Calculated properties

triclinic C16H18OS (No. 2) by r2SCAN+rVV10 -> average electron effective mass 10.00 m₀
orthorhombic RbKCdH4 (No. 63) by DFT-HSE06 -> calculated E_g 4.01 eV
Nb3Co5 (Cmmm) by DFT-r2SCAN -> minimum Nb–Co interatomic distance 2.50 Å, shortest Co–Co bond length 2.55 Å
monoclinic La2NiAlO6 (No. 12) by DFT-HSE06 -> calculated E_g 2.01 eV
hexagonal ReOs3 (No. 194) by DFT-r2SCAN -> unscreened plasma frequency 5.75 eV, RMS Fermi velocity 5.97 ×10⁵ m/s, resistivity–mean free path product (ρλ) 9.59 ×10⁻¹⁶ Ω m², minimum plasma energy ħω_p 4.47 eV, maximum plasma energy ħω_p 7.69 eV, figure of merit ρλ along the optimal transport axis 5.60 ×10⁻¹⁶ Ω m²
Y2TiSi2 (P4/mbm) by DFT-r2SCAN -> ⟨q_Bader⟩(Y) 1.52 e, ⟨q_Bader⟩(Ti) 0.53 e, ⟨q_Bader⟩(Si) -1.79 e
tetragonal C10H6CuN4NiS4 (No. 131) by r2SCAN+rVV10 -> rigidity modulus 7.7 GPa, Young's modulus 21.2 GPa, negative ratio of transverse to axial strain 0.37, mass per unit volume 1.94 g/cm3, bulk modulus under hydrostatic loading 24.2 GPa, Ranganathan–Ostoja-Starzewski anisotropy index 12
CsK2IrO4 (I4/mmm) by DFT-HSE06 -> calculated smallest direct band-gap energy E_g,dir 1.72 eV
monoclinic C12H11BrO2 (No. 4) by DFT-HSE06 -> calculated smallest direct band-gap energy E_g,dir 4.37 eV, calculated band gap with SOC 4.32 eV
triclinic C26H34Cl4NOPPd (No. 1) by r2SCAN+rVV10 -> energy above the convex hull 159 meV/atom, atomisation energy per atom 4.57 eV atom⁻¹, mass per unit volume 1.59 g/cm3
tetragonal TaVO4 (No. 109) by DFT-HSE06 -> calculated E_g 2.81 eV
MgPtIrO6 (P-31c) by DFT-r2SCAN -> formation enthalpy -1.15 eV atom⁻¹
orthorhombic CaLaTiO4 (No. 39) by r2SCAN+U -> mean Ca Bader volume 12.3 Å^3, mean La Bader volume 18.6 Å^3, mean Ti Bader volume 7.6 Å^3, mean O Bader volume 14.0 Å^3
rhombohedral LiHoS2 (No. 166) by DFT-r2SCAN -> ⟨q_Bader⟩(Li) 0.91 e, ⟨q_Bader⟩(Ho) 1.95 e, ⟨q_Bader⟩(S) -1.43 e
triclinic Co2CrV3(PO4)6 (No. 1) by r2SCAN+U -> elastic stiffness C11 209 GPa, elastic stiffness C12 118 GPa, elastic stiffness C13 110 GPa, elastic stiffness C22 221 GPa, elastic stiffness C23 121 GPa, elastic stiffness C33 238 GPa
P3N3Br3F3 (Cmc21) by r2SCAN+rVV10 -> 3p orbital population per P atom (occupied states) 1.4, centre of gravity of the occupied P 3p states with respect to the top of the valence band -5.90 eV, 2p orbital population per N atom (occupied states) 4.3, centre of gravity of the occupied N 2p states with respect to the top of the valence band -2.85 eV, 4p orbital population per Br atom (occupied states) 5.1, centre of gravity of the occupied Br 4p states with respect to the top of the valence band -1.60 eV